Computed values

Task: estimate the r2SCAN result for anti-La2O3-type Mg3N2 ((11-20) biaxial strain, ε = +3%).
Answer: V/N 11.9 A^3/atom

Task: estimate the LDA result for TaTi4C5 (I4/m, No. 87).
Answer: D(E) averaged from about 0.2 eV below to about 0.2 eV above EF 0.224 states/eV per atom

Q: What does HSE06 give for Ti6Ge2Si (P-62m) (remark: without LO-TO splitting)?
A: The maximum zone-center phonon frequency (no LO-TO splitting) is 486 1/cm.

Q: What does r2SCAN give for WPt3 (P63/mmc)?
A: The V/N is 15.3 A^3/atom.

Q: What does HSE06 give for HgZn5Se3Te3 (P3m1, No. 156) (+2.25% shear deformation between [11-20] and [1-100])?
A: The calculated electronic band gap is 1.11 eV.

Q: What does HSE06 give for 2H-CuYO2 ((10-10) biaxial strain, ε = -1.2%)?
A: The electron effective mass m* is 0.72 m0.

Q: What does r2SCAN give for a sheet of GeGa2Se4?
A: The D(E) averaged from about 0.2 eV below to about 0.2 eV above EF is 0.200 states/eV per atom.

Q: What does r2SCAN+D3(BJ) give for C8H8BrNSe2 (P21) (at 2 GPa)?
A: The V/N is 11.2 A^3/atom.

Task: estimate the PET-OMat-S (machine-learned potential) result for BiSn4Ag2Ni6Sb (P1, No. 1).
Answer: modulus of rigidity (Hill average) 36.82 GPa, E_Hill 98.04 GPa, Poisson's ratio νH in the Hill approximation 0.331, vL (polycrystal) 4.021 km s⁻¹, speed of sound (shear waves, polycrystal) 2.020 km s⁻¹ and Debye temperature from elastic constants 257.1 K

Task: estimate the HSE06 result for Ca2ZrPbO6 (P21/c).
Answer: strong optical absorption onset E_onset at 10 μm⁻¹ 4.418 eV, reflectance (589 nm) 12.49 %, refractive index at a wavelength of 589 nm 2.093, Im(ñ) at 589 nm 0.000, refractive index at a wavelength of 193 nm 2.254 and Im(ñ) at 193 nm 0.170

Q: What does rVV10 give for TaZr2S6 (C2/m, No. 12)?
A: The D(E) averaged from about 0.2 eV below to about 0.2 eV above EF is 0.361 states/eV per atom.

Q: What does HSE12s give for ZnPdLa (Pnma, No. 62) (uniaxially strained by +2% along [001])?
A: The D(E) averaged from about 0.4 eV below to about 0.4 eV above EF is 0.513 states/eV per atom.